With r²SCAN, we obtain for an In atom (bonded to 5 O; 3.24 Å from the defect) at an O vacancy holding two H (charge 0; as two H on metals; the missing O was bonded to 3 In; nearest metals In at 2.1 Å, In at 2.2 Å, In at 2.2 Å, In at 3.0 Å and In at 3.4 Å) in amorphous In-Ga-Zn oxide (In:Ga:Zn = 4:1:1) (remark: such values missed their lab check, which had only other elements; a learned potential made the glass) a ¹¹⁵In quadrupolar coupling constant C_Q of 240 MHz and an EFG tensor asymmetry of 0.40.

With r²SCAN, we obtain for an In atom (with a share of the trapped electrons; neighbours O at 2.14, 2.19, 2.24 and 2.38 Å; nearest metal Zn at 2.84 Å; 1.81 Å from the defect) at an O vacancy holding one H (charge -1; as H on metal; the missing O was bonded to 2 In and 2 Zn; nearest metals Zn at 1.8 Å, In at 1.8 Å, Zn at 2.3 Å, In at 2.3 Å and Zn at 3.3 Å) in In-Zn-O in the amorphous phase (In:Zn at. ratio 2:1) (remark: such values missed their lab check, which had only other elements; a learned potential made the glass; the structure isn't a minimum in HSE06; it may ionize in a larger cell; metals trap two of the electrons, and in HSE06 such forms are almost never as stable as charge +1) a ¹¹⁵In quadrupolar coupling constant C_Q of 282 MHz and an EFG tensor asymmetry of 0.43.

Calculations on an In atom (bonded to 6 O; 2.71 Å from the defect) at interstitial H (charge +1; as a hydroxyl; nearest metals In at 2.6 Å, In at 2.7 Å, In at 2.7 Å, In at 2.8 Å and In at 2.9 Å) in In-Zn-O in the amorphous phase (In:Zn at. ratio 1:1) with r²SCAN (remark: such values missed their lab check, which had only other elements; a learned potential made the glass; the sign means little, as η is near 1) yield a ¹¹⁵In quadrupolar coupling constant C_Q of -220 MHz and an EFG tensor asymmetry of 0.99.

With r²SCAN, we obtain for an In atom (bonded to 5 O at 2.01 to 2.34 Å) in amorphous In-Ga oxide (In:Ga = 3:1) (defect-free, quenched sample 5) (remark: such values missed their lab check, which had only other elements; a learned potential made the glass) a ¹¹⁵In quadrupolar coupling constant C_Q of -342 MHz and an EFG tensor asymmetry of 0.70.

Calculations on an In atom (with a share of the trapped electrons; neighbours O at 2.08, 2.22, 2.25 and 2.56 Å; nearest metal Ga at 2.68 Å; 5.34 Å from the defect) at interstitial H (charge -1; as a hydroxyl; nearest metals Ga at 2.6 Å, Ga at 2.6 Å, Ga at 2.8 Å, Ga at 3.4 Å and Zn at 3.4 Å) in amorphous In-Ga-Zn oxide (In:Ga:Zn = 2:3:1) with HSE06 on r2SCAN geometries (remark: such values missed their lab check, which had only other elements; a learned potential made the glass; it may ionize in a larger cell; metals trap two of the electrons, and in HSE06 such forms are almost never as stable as charge +1) yield a ¹¹⁵In quadrupolar coupling constant C_Q of -358 MHz and an EFG tensor asymmetry of 0.59.

Calculations on an In atom (bonded to 6 O at 2.12 to 2.23 Å) in amorphous In-Zn oxide (In:Zn = 5:1) (defect-free, quenched sample 7) with HSE06 on r2SCAN geometries (remark: such values missed their lab check, which had only other elements; a learned potential made the glass) yield a ¹¹⁵In quadrupolar coupling constant C_Q of 166 MHz.

Calculations on an In atom (bonded to 5 O; to 6 O without the defect; 2.52 Å from the defect) at an O vacancy (charge +2; the missing O was bonded to 2 In and 1 Ga; nearest metals Ga at 2.0 Å, In at 2.0 Å, In at 2.5 Å, In at 3.4 Å and In at 3.4 Å) in In-Ga-O in the amorphous phase (In:Ga at. ratio 2:1) with HSE06 on r2SCAN geometries (remark: such values missed their lab check, which had only other elements; a learned potential made the glass) yield a ¹¹⁵In quadrupolar coupling constant C_Q of 300 MHz.

With HSE06 on r2SCAN geometries, we obtain for an In atom (bonded to 5 O at 2.13 to 2.30 Å) in In-Ga-Zn oxide (amorphous, 10:1:1 metal atomic ratio) (pristine structure from quench run 6) (remark: such values missed their lab check, which had only other elements; a learned potential made the glass) a ¹¹⁵In quadrupolar coupling constant C_Q of 201 MHz.